At the r²SCAN level, the F-decorated Σ3(111)/[1$\bar{1}$0] coherent twin GB in fcc-Al (replacing Al, 1.21 solute atoms per nm²) (remark: the solute's site lies off the boundary plane) shows a shortest F-Al distance of 1.94 Å and an expansion normal to the boundary, relative to the clean one of 0.05 Å.

According to rev-vdW-DF2, SiHCl2 adsorbed on Ni/Si-terminated NiSi(111) precovered with 8.6 CO per nm² (1.16 nm² cell) (remark: this method missed its lab check on clean surfaces; the layer rearranges into a higher form than its reference, and a lower one may exist) has a formation energy (against HCl(g), SiH4(g) and H2(g)) of -1.74 eV and a change in adsorption energy from the clean surface (positive if weaker) of 0.91 eV.

According to r2SCAN+rVV10, the reaction B-O + HCl → B-Cl + H-O of one molecule with one B-O bond in Si$_{30}$B$_8$O$_{72}$ model of borosilicate glass with four B for every 15 Si (after reaction, site: 1.37 Å B–O bond selected for low product energy, B coordinated by 3 O, leaving O by 2 B, angle to the bond 130°) (remark: the glass is a bond-switching model) has a distance from the attacked B to the leaving O of 4.01 Å, a distance from the attacked B to the molecule's Cl of 1.77 Å, a distance from the molecule's Cl to the transferred H of 3.68 Å and a distance from the leaving O to the transferred H of 0.97 Å.

At the r2SCAN on HSE06 geometries level, vanadium (V, which isn't a vacancy) on Ga's site in zinc-blende GaAs in F-43m (charge -1, spin 3/2, about C3v symmetry, nucleus: As with 4 Ga at 2.44 to 2.45 Å, 6.08 Å from the atom with the most spin, mean of 3 alike) shows a quadrupole coupling eQVzz/h of ⁷⁵As of -7.05 MHz and a net spin on the atom (in its Voronoi cell) of 0.001 electrons.